Calculated properties

RPBE//rev-vdW-DF2 run on NH2NH adsorbed on Ir(111) precovered with 3.1 acac per nm², 1.61 nm² cell, acac: acetylacetonate (remark: the same calculation in rev-vdW-DF2 missed its lab check on clean surfaces; the layer rearranges into a higher form than its reference, and a lower one may exist; the layer has a lower arrangement that the search missed; the search may have missed a lower arrangement of the layer) finished: ΔEf [NH3(g)/H2(g) reference] = 2.23 eV
r2SCAN+rVV10//rev-vdW-DF2 run on cyclo[C(CH3)(CHC(CH3)(O))OSi] adsorbed on Rh(100) (remark: the same calculation in rev-vdW-DF2 missed its lab check) finished: E_form using CH4, H2O, SiH4 and H2 gases as references = 1.24 eV